{"compound": "Ti2Cr2CN3", "space_group": "Cmm2", "method": "HSE06", "highest spin magnetic moment among all atomic sites [μ_B]": 2.688}
{"compound": "simple hexagonal Si", "space_group": "P6/mmm", "system": "started as Cmcm", "method": "HSE12", "calculated band gap [eV]": 0.00, "expt.": "Si (phase not stated): band gap 1.12 eV (298 K, indirect, bulk)"}
{"compound": "Mn4Co3Ni", "space_group": "P4/mmm", "method": "LDA", "elastic stiffness coefficient c13 [GPa]": 174.3, "elastic stiffness coefficient c33 [GPa]": 309.4, "elastic stiffness coefficient c44 [GPa]": 137.7, "highest spin magnetic moment among all atomic sites [μ_B]": 2.940, "E_MAE (easy axis > 0) [meV per atom]": -0.001, "Ku [MJ/m³]": -0.012}
{"compound": "Hf4CrFe3", "space_group": "P4/mmm, tetragonal", "method": "LDA", "remark": "doubtful: it includes the strain energy of another functional's geometry", "ΔEf [eV atom⁻¹]": -0.28}
{"compound": "Na4Li4HfTiO8", "space_group": "P-1", "method": "HLE16", "remark": "doubtful", "average electron effective mass [mₑ]": 3.59}
{"compound": "AgCd2AlTe4", "space_group": "I-42m, tetragonal", "method": "HSE06", "volume [Å³/atom]": 33.1}
{"compound": "NiO2", "space_group": "Fm-3m, cubic", "method": "r²SCAN+rVV10", "calculated band gap [eV]": 0.00}
{"compound": "TaMoW2Co8", "space_group": "P3m1, trigonal", "method": "PET-OMat-S (machine-learned potential)", "remark": "without LO-TO splitting", "highest Γ-point phonon frequency [cm-1]": 387}